First-principles data

Al(N(CH3)2)I2 adsorbed on Al/Cu-terminated θ-CuAl2(101)
functional: optB88-vdW//rev-vdW-DF2
remark: the same calculation in rev-vdW-DF2 missed its lab check on binding energies
ΔG of adsorption at 200 °C and a pressure of 10 Pa, harmonic adsorbate model: -0.91 eV
ΔG of adsorption at 300 °C and a pressure of 10 Pa, harmonic adsorbate model: -0.62 eV
ΔG of adsorption at 400 °C and a pressure of 10 Pa, harmonic adsorbate model: -0.33 eV

CHCCHCO adsorbed on the Rh(100) surface
functional: RPBE//rev-vdW-DF2
remark: the same calculation in rev-vdW-DF2 missed its lab check on binding energies
ΔG of adsorption at 200 °C and a pressure of 10 Pa, harmonic adsorbate model: -1.65 eV
ΔG of adsorption at 300 °C and a pressure of 10 Pa, harmonic adsorbate model: -1.34 eV
ΔG of adsorption at 400 °C and a pressure of 10 Pa, harmonic adsorbate model: -1.04 eV